Computed values

| formula | space group | case | functional | remark | result |
|---|---|---|---|---|---|
| CTi | Fm-3m | Ge diffusing by the vacancy mechanism, on C's site, paired with a vacancy of C, rich limits set by the pure elements or spontaneous vacancies, ignoring other compounds | PBEsol on r2SCAN geometries | the same calculation in r2SCAN missed its lab check; diffusion in real samples may be far faster | activation energy for diffusion including vacancy formation in the titanium-rich limit 2.49 eV; activation energy for diffusion including vacancy formation in the carbon-rich limit 3.16 eV |
| C2SiTi3 | P63/mmc | Mg diffusing by the vacancy mechanism, on Si's site, paired with a vacancy of Si | optB86b-vdW on r2SCAN geometries | the same calculation in r2SCAN missed its lab check; diffusion in real samples may be far faster | activation energy of diffusion with equilibrium vacancies, referenced to bulk Si 3.43 eV |
| MoP | P-6m2 | Ta diffusing by the vacancy mechanism, on Mo's site, paired with a vacancy of Mo, rich limits set by the pure elements or spontaneous vacancies, ignoring other compounds | PBEsol on r2SCAN geometries | the same calculation in r2SCAN missed its lab check; a structure wasn't relaxed in its final electronic state; diffusion in real samples may be far faster | activation energy for diffusion including vacancy formation in the molybdenum-rich limit 6.60 eV; activation energy for diffusion including vacancy formation in the phosphorus-rich limit 5.07 eV |
| B2Ti | P6/mmm | Mn diffusing by the vacancy mechanism, on Ti's site, paired with a vacancy of Ti, rich limits set by the pure elements or spontaneous vacancies, ignoring other compounds | DFT-r2SCAN | this method missed its lab check; may not be converged with the cell's size; diffusion in real samples may be far faster | activation energy for diffusion including vacancy formation in the titanium-rich limit 10.67 eV; activation energy for diffusion including vacancy formation in the boron-rich limit 7.31 eV |
| CW | P-6m2 | In diffusing by the vacancy mechanism, on C's site, paired with a vacancy of C, rich limits set by the pure elements or spontaneous vacancies, ignoring other compounds | RPBE on r2SCAN geometries | the same calculation in r2SCAN missed its lab check; an upper bound; diffusion in real samples may be far faster | activation energy for diffusion including vacancy formation in the tungsten-rich limit 4.58 eV; activation energy for diffusion including vacancy formation in the carbon-rich limit 4.98 eV |
| AlSc | Pm-3m | Si diffusing by the vacancy mechanism, starting from Si on Sc's site and a vacancy of Sc, whose lowest pair has Si moved to Al's site, rich limits set by the pure elements or spontaneous vacancies, ignoring other compounds | optB86b-vdW on r2SCAN geometries | the same calculation in r2SCAN missed its lab check; the whole cell distorts, so it may depend on the cell's size; may not be converged with the cell's size; diffusion in real samples may be far faster | activation energy for diffusion including vacancy formation in the scandium-rich limit 1.94 eV; activation energy for diffusion including vacancy formation in the aluminum-rich limit 0.99 eV |
| TiN | Fm-3m | Ir migration by the vacancy mechanism, on Ti's site, paired with a vacancy of Ti, rich limits set by the pure elements or spontaneous vacancies, ignoring other compounds | DFT-r2SCAN | this method missed its lab check; diffusion in real samples may be far faster | activation energy for diffusion including vacancy formation in the titanium-rich limit 5.63 eV; activation energy for diffusion including vacancy formation in the nitrogen-rich limit 3.42 eV |
| IrO2 | P42/mnm | Li diffusing by the vacancy mechanism, on Ir's site, paired with a vacancy of Ir, rich limits set by the pure elements or spontaneous vacancies, ignoring other compounds | DFT-r2SCAN | this method missed its lab check; a structure wasn't relaxed in its final electronic state; diffusion in real samples may be far faster | activation energy for diffusion including vacancy formation in the iridium-rich limit 8.14 eV; activation energy for diffusion including vacancy formation in the oxygen-rich limit 5.29 eV |
| AlRu | Pm-3m | Os diffusing by the vacancy mechanism, on Al's site, paired with a vacancy of Al, rich limits set by the pure elements or spontaneous vacancies, ignoring other compounds | DFT-r2SCAN | this method missed its lab check; an upper bound; a lower path may be missing; the vacancy wasn't relaxed in its final electronic state; diffusion in real samples may be far faster | activation energy for diffusion including vacancy formation in the ruthenium-rich limit 6.08 eV; activation energy for diffusion including vacancy formation in the aluminum-rich limit 7.51 eV |
| SiTi | Pnma | vacancy-mediated Ti self-diffusion, self-diffusion, axes b < c < a, rich limits set by the pure elements or spontaneous vacancies, ignoring other compounds | optB86b-vdW on r2SCAN geometries | the same calculation in r2SCAN missed its lab check; diffusion in real samples may be far faster | activation energy for diffusion including vacancy formation in the titanium-rich limit 6.72 eV; activation energy for diffusion including vacancy formation in the silicon-rich limit 5.18 eV |
| NiSi2 | Fm-3m | W diffusing by the vacancy mechanism, on Ni's site, paired with a vacancy of Ni, rich limits set by the pure elements or spontaneous vacancies, ignoring other compounds | RPBE on r2SCAN geometries | the same calculation in r2SCAN missed its lab check; diffusion in real samples may be far faster | activation energy for diffusion including vacancy formation in the nickel-rich limit 5.03 eV; activation energy for diffusion including vacancy formation in the silicon-rich limit 4.09 eV |
| NbSi2 | P6222 | Cr diffusing by the vacancy mechanism, on Nb's site, paired with a vacancy of Nb, rich limits set by the pure elements or spontaneous vacancies, ignoring other compounds | PBEsol on r2SCAN geometries | the same calculation in r2SCAN missed its lab check; an upper bound; diffusion in real samples may be far faster | activation energy for diffusion including vacancy formation in the niobium-rich limit 8.57 eV; activation energy for diffusion including vacancy formation in the silicon-rich limit 6.59 eV |
| W | Pm-3n | Zr migration by the vacancy mechanism, on W's site, paired with a vacancy of W | DFT-r2SCAN | this method missed its lab check on differences between solutes | activation energy for diffusion including vacancy formation, thermal equilibrium vacancies 6.90 eV; activation energy of diffusion at a fixed vacancy concentration 3.14 eV |
| B2Zr | P6/mmm | Ge diffusing by the vacancy mechanism, on Zr's site, paired with a vacancy of Zr, rich limits set by the pure elements or spontaneous vacancies, ignoring other compounds | optB86b-vdW on r2SCAN geometries | the same calculation in r2SCAN missed its lab check; may not be converged with the cell's size; diffusion in real samples may be far faster | activation energy for diffusion including vacancy formation in the zirconium-rich limit 9.22 eV; activation energy for diffusion including vacancy formation in the boron-rich limit 6.06 eV |
| AlOs | Pm-3m | Ni diffusing by the vacancy mechanism, on Al's site, paired with a vacancy of Al, rich limits set by the pure elements or spontaneous vacancies, ignoring other compounds | DFT-r2SCAN | this method missed its lab check; an upper bound; diffusion in real samples may be far faster | activation energy for diffusion including vacancy formation in the osmium-rich limit 6.13 eV; activation energy for diffusion including vacancy formation in the aluminum-rich limit 7.02 eV |
| Al3Ni2 | P-3m1 | Os diffusing by the vacancy mechanism, on Al's site, paired with a vacancy of Al, rich limits set by the pure elements or spontaneous vacancies, ignoring other compounds | DFT-r2SCAN | this method missed its lab check; diffusion in real samples may be far faster | activation energy for diffusion including vacancy formation in the nickel-rich limit 3.35 eV; activation energy for diffusion including vacancy formation in the aluminum-rich limit 4.41 eV |